{"compound": "Y6Pd3In22Sn2", "space_group": "P1", "system": "two solute atoms near each other", "method": "PET-MAD-S 1.6 (machine-learned potential)", "E_int of the pair (< 0 for attraction) [eV]": 0.094}
{"compound": "MoNi3", "space_group": "P63/mmc", "system": "neutral Mo vacancy, 24-atom cell", "method": "vdW-DF-C09", "average DOS within approximately ±0.4 eV of the Fermi level [states/eV per atom]": 0.871}
{"compound": "CaCoSi", "space_group": "P4/nmm", "system": "Au atom occupying a Co lattice site, substituted fraction x = 1/8", "method": "r2SCAN+rVV10", "substitutional energy [eV]": 0.55}
{"compound": "PbVAsO6(11-20)", "space_group": "P312", "system": "t_film = 7.5 Å", "method": "HSE06", "calculated band gap [eV]": 3.20}
{"compound": "β-selenious anhydride", "system": "H atom occupying an O lattice site (site 3 of 3), substituted fraction x = 1/16", "method": "rVV10", "substitutional energy [eV]": 2.29}
{"compound": "Nb2Ni2GeSi", "space_group": "Pmc21", "method": "r2SCAN", "lattice parameter a [Å]": 3.707, "lattice parameter b [Å]": 7.119, "unit-cell parameter c [Å]": 6.260, "density [g/cc]": 8.121, "average nearest-neighbour interatomic distance [Å]": 2.423, "shortest nearest-neighbor distance [Å]": 2.276}
{"compound": "Co3Pt3Ni2", "space_group": "Immm", "method": "PET-OMat-S (machine-learned potential)", "lowest optical-branch frequency at the BZ center (negative for an imaginary mode) [cm⁻¹]": 89.38}
{"compound": "Zr8N3O2(110)", "space_group": "C2/m", "system": "t_film = 11.0 Å", "method": "SevenNet-l3i5 (machine-learned potential)", "surface energy per unit area [J m-2]": 0.65}